* bixbyite In2O3 (#206), point defect Re_In, charge +4, on the In site with 6 O at 2.13 to 2.23 Å, atom: In with 6 O at 2.11 to 2.48 Å, 3.5 Å from the defect: HSE06 ΔSCF on r²SCAN geometries (remark: such values missed their lab check, which had only other elements) core-level In 3d binding-energy shift (relative to the same site in the perfect crystal) 1.62 eV, core-level In 3d binding-energy shift (relative to the mean over In's sites in the perfect crystal) 1.58 eV
* amorphous InGaZnO_x (In/Ga/Zn molar ratio 4/1/1), In atom (with a share of the trapped electrons; neighbours O at 2.01, 2.16 and 2.19 Å; nearest metal In at 2.74 Å; 4.03 Å from the defect) at interstitial H (charge -1; as a hydroxyl; nearest metals In at 2.6 Å, In at 2.7 Å, In at 2.7 Å, In at 3.0 Å and In at 3.1 Å): r²SCAN ΔSCF (remark: not checked against measurements; a learned potential made the glass; it may ionize in a larger cell; metals trap two of the electrons, and in HSE06 such forms are almost never as stable as charge +1; without the cell's charged background, about 0.2 eV higher per unit of positive charge) core-level In 3d binding-energy shift (relative to its element's mean in the defect-free film) -0.68 eV
* amorphous In-Ga oxide (In:Ga = 1:2), In atom (neighbours O at 2.01, 2.13, 2.14, 2.18 and 2.53 Å; nearest metal Ga at 3.06 Å; 3.88 Å from the defect) at an O vacancy (charge +2; the missing O was bonded to 2 In and 2 Ga; nearest metals In at 2.0 Å, Ga at 2.3 Å, Ga at 2.4 Å, In at 2.5 Å and In at 3.5 Å): LAK ΔSCF on r²SCAN geometries (remark: not checked against measurements; a learned potential made the glass; without the cell's charged background, about 0.2 eV higher per unit of positive charge) core-level In 3d binding-energy shift (relative to its element's mean in the defect-free film) 0.20 eV
* amorphous InGaZnO_x (In/Ga/Zn molar ratio 3/2/1), In atom (neighbours O at 2.01, 2.10, 2.11 and 2.21 Å; H at 1.75 Å; nearest metal In at 3.16 Å; 1.75 Å from the defect) at an O vacancy holding two H (charge 0; as two H on metals; the missing O was bonded to 3 In and 1 Ga; nearest metals In at 2.1 Å, Ga at 2.2 Å, In at 2.4 Å, In at 2.4 Å and Ga at 3.7 Å): r²SCAN ΔSCF (remark: not checked against measurements; a learned potential made the glass) core-level In 3d binding-energy shift (relative to its element's mean in the defect-free film) -0.72 eV